Within r2SCAN on HSE06 geometries, a defect pair of Ga-site Be and Ga-site Zn in GaN (gallium mononitride) (charge -1, spin 1/2, about C1 symmetry, nucleus: Ga with 4 N at 1.94 to 1.95 Å, 1.95 Å from the atom with the most spin) is found to have a ⁶⁹Ga nuclear quadrupole coupling eQV_zz/h of 6.46 MHz and a spin-up minus spin-down electron count in the atom's Voronoi cell of -0.005 electrons.